## Lu4CO3 (space group Cmmm), -4.5% biaxial strain in the (001) plane, other dimensions held
DFT-PBEsol results
electronic DOS in a window of about ±0.2 eV centered on the Fermi energy: 0.224 states/eV per atom
E(ε) − E(0): 77.36 meV per atom
mean in-plane stress (negative in compression): -23.11 GPa

## In2Al2Ga2Te5Se (space group Cm), +3% uniaxial strain along [010]
MACE-MPA-0+D3(BJ) (machine-learned potential) results
E(ε) − E(0): 4.094 meV per atom
uniaxial stress (tension positive): 1.375 GPa

## BaSiF (space group R3̄m)
DFT-r2SCAN results
D_calc: 4.445 g/cm³
mean NN distance: 2.595 angstrom
unit-cell edge length a: 4.170 angstrom
cell length c: 27.45 angstrom
mean distance between the Si site and its first-shell neighbors: 2.541 angstrom

## In₆GaAlN₈ (space group P3m1), biaxial ε∥ = +1.2%, (0001) plane
DFT-r2SCAN results
cell volume per atom: 14.5 Å^3/atom

## HfMn₂As₂ (space group I4/mmm), fixed HfMn₂P₂ cell
DFT-r2SCAN results
B0: 320 GPa

## Pd₂CuSn (space group P4/mmm)
DFT-r2SCAN results
θD^el: 291.8 K

## In₅GaP₅As (space group P3m1)
DFT-HSE06 results
remark: doubtful: it includes the strain energy of another functional's geometry
formation energy from the elements: -0.34 eV/atom

## C₂₀F₁₈ (space group C2)
DFT (LDA) results
cell volume per atom: 10.4 Å^3/atom

## Ba₃RhC₃N₃ (space group P6₃/m), uniaxial strain ε = -1.6% along [112̄0]
PET-OMat-S (machine-learned potential) results
E(ε) − E(0): 1.035 meV per atom
uniaxial stress (tension positive): -0.960 GPa

## CsLiIn4Bi2 (space group P3m1)
DFT-r2SCAN results
D_calc: 6.199 g/cm³
mean NN distance: 3.081 angstrom
unit-cell edge length a: 5.359 angstrom
cell length c: 10.96 angstrom
mean distance between the In site and its first-shell neighbors: 3.349 angstrom

## AgPtCuAl₅ (space group P4mm)
DFT-r2SCAN results
formation energy from the elements: -0.29 eV/atom

## MoAg₄ (space group I4/mmm)
PBEsol+D3(BJ)-ATM results
cell volume per atom: 15.7 Å^3/atom

## PtNi₃ (space group I4/mmm)
DFT-r2SCAN results
B0: 226 GPa

## MnAu5 (space group Amm2)
DFT-r2SCAN results
remark: not the ground state
cell volume per atom: 17.4 Å^3/atom

## Co₅Ti₆ (space group Immm)
PET-OMat-S (machine-learned potential) results
lowest Γ-point phonon frequency excluding acoustic modes (imaginary reported as negative): 72.43 cm^-1

## TeAs₂ (space group P3̄m1), at a pressure of 1 GPa
DFT (LDA) results
cell volume per atom: 23.9 Å^3/atom

## MoS₂ (space group P6₃mc)
DFT-r2SCAN results
electronic DOS in a window of about ±0.2 eV centered on the Fermi energy: 0.388 states/eV per atom

## Mg₂Ti₂Ir₂InAl (space group P4̄m2), (001) biaxial strain, ε∥ = +1%, ε⊥ = 0
MVS results
remark: doubtful
average electron effective mass: 1.04 mₑ

## YAuOS (space group Cmme), (001) biaxial strain, ε∥ = +2%, ε⊥ = 0
B3LYP results
calculated lowest direct bandgap: 1.819 eV

## Ca₈Pd (space group Fm3̄m)
DFT-r2SCAN results
remark: doubtful
electronic DOS in a window of about ±0.2 eV centered on the Fermi energy: 0.862 states/eV per atom
polycrystalline Poisson's ratio ν (Hill average): 0.279
speed of sound (longitudinal, polycrystalline): 4.126 km/s
shear sound speed (polycrystalline): 2.286 km/s
θD^el: 222.3 K

## HfTaSeTe₃ (space group Pm), biaxial ε∥ = -2%, (001) plane
DFT-HSE06 results
electronic DOS in a window of about ±0.2 eV centered on the Fermi energy: 0.382 states/eV per atom

## AgRa₂ReO₆ (space group Fm3̄m)
DFT-PBEsol results
remark: without LO-TO splitting
maximum zone-center phonon frequency (no LO-TO splitting): 798 cm^-1

## Cd₃BeS₂Te₂ (space group Pm)
DFT-r2SCAN results
average electron effective mass: 0.16 mₑ

## HfVSi₄C₆ (space group Cm)
MS2 results
net magnetization: 0.08 μ_B/atom